scalar-relativistic r2SCAN predicts that the Ge + Bi system (two neutral atoms in free space) (lowest-lying electronic state obtained) has an E(HOMO) at a distance of 0.35 Å of -3.81 eV, an E(HOMO) at a distance of 0.4 Å of -3.55 eV, an E(HOMO) at a distance of 0.45 Å of -2.83 eV, an E(HOMO) at a distance of 0.5 Å of -2.70 eV, an E(HOMO) at a distance of 0.6 Å of -2.56 eV and an E(HOMO) at a distance of 0.7 Å of -2.80 eV.

hybrid DFT (HSE06) gives the gallium-tin pair (Ga_Si–Sn_Si) in Si (charge 0, spin 1/2, about C3v symmetry, nucleus: Si with 4 Si at 2.35 to 2.36 Å, 7.74 Å from the atom with the most spin, mean of 3 alike) (remark: probably depends on the cell's size) a spin density integrated over the atom's Voronoi cell of 0.012 electrons, a site-projected net spin of p character (PAW sphere) of 0.005 electrons and a d-orbital spin population in the atom's PAW sphere of 0.001 electrons.

r2SCAN-D4//PBE0-D3(BJ) gives the gas-phase reaction CoCl2 → CoCl + Cl a BDE_298 of 425.8 kJ/mol.

RPBE at r2SCAN's lattice predicts that the fluorine-titanium pair (F_C–Ti_Si) in 4H-SiC (P6_3mc) (4H host, C1-symmetric defect of net charge -1) has a d(F–Si) at the defect of 1.634 Å.

LAK on r2SCAN geometries predicts that a Ga atom (bonded to 4 O at 1.80 to 1.89 Å) (the lower in coupling of 2 such) in low-density amorphous structure of InGaZnO4 at 5.24 grams per cubic centimetre (defect-free quenched configuration #2) (remark: such values missed their lab check; a learned potential made the glass; the sign means little, as η is near 1) has a C_Q (e²qQ/h) of ⁷¹Ga of -17.6 MHz.

rev-vdW-DF2 gives SiI3CH3_ads → SiI2CH3_ads + I_ads on silicon-terminated NbSi2(10-12) (remark: this method missed its lab check) an ETS relative to the gas-phase reactant of -0.58 eV.

r2SCAN+rVV10//rev-vdW-DF2 gives the reaction W(Cp)* + H* → W* + CpH* on W(110) (remark: this method puts whole depositions too far uphill) a surface reaction energy ΔE, each adsorbate in its own cell of 0.66 eV.

ωB97M-V//ωB97X-D3(BJ) gives the gas-phase dissociative electron attachment e⁻ + Hf(OMe)4(NCMe) → Hf(OMe)3(NCMe) + OCH3⁻ (NCMe: acetonitrile) (remark: not checked against measurements) a thermodynamic threshold energy at 0 K of 2.84 eV.

PBE0-D3(BJ) gives gaseous AlMe2Et a dipole moment of 0.10 D, an E(HOMO) of -7.08 eV, a calculated E_gap (HOMO-LUMO) of 6.63 eV, a zero-point vibrational energy of 353.7 kJ/mol, a molar entropy under standard conditions of pressure, 298 K of 405 J/(mol K) and a harmonic frequency of the mode with the highest IR intensity of 748 cm^-1.

HSE06-D3(BJ)//r2SCAN+rVV10 gives the reaction Cl* + H* → HCl(g) (recombinative desorption) at neighbouring atoms of two dimers in one row (Si-Cl and Si-H) on Si(001) 2×1 surface, H-terminated away from the reaction site, with one P atom immediately beneath the site (periodic surface cell, 2.36 nm²) (remark: r2SCAN+rVV10 missed its lab check on barriers) an activation energy of the reverse reaction starting from the adsorbed products of 0.06 eV.

LDA on r2SCAN geometries gives the antiphase domain boundary on (110) in ZnTe (zinc telluride) (F-43m) (translated parallel to the fault from the ideal position, compressed 3% perpendicular to it at constant stress, mechanical work included) (remark: not checked against measurements) a fault energy per unit area of 1149 mJ/m².

r2SCAN+rVV10 gives an antipolar o-Hf0.5Zr0.5O2 (001) film (Pbca, freestanding, 6 cation layers thick) (Miller indices referred to a 10.0 × 5.2 × 5.1 Å cell, alternating Hf and Zr planes, 2 H2O adsorbed per 53 Å² cell on each surface) (remark: not checked against measurements) a mean d(M–O_2c) at the surface of 1.98 Å, an average q_Bader of surface O bound to 2 cations of -1.28 e, a mean d(M–O_3c) at the surface of 2.09 Å, an average q_Bader of surface O bound to 3 cations of -1.31 e, a mean d(M–O_4c) at the surface of 2.20 Å and an average q_Bader of surface O bound to 4 cations of -1.35 e.